At the hybrid DFT (HSE06) level, Zr3MoC2N2 (space group Cm) (remark: doubtful: it includes the strain energy of another functional's geometry) shows an E$_{form}$ of -1.12 eV/atom.